According to PBEsol, Cr at the Σ9 symmetric tilt boundary with GB plane (221) and tilt axis [1-10] in bcc Mo (A = 0.89 nm² per solute) (remark: the same calculation in r2SCAN missed its lab check) has a segregation energy from a substitutional site in bulk Mo (negative if bound) (most stable site) of -0.92 eV.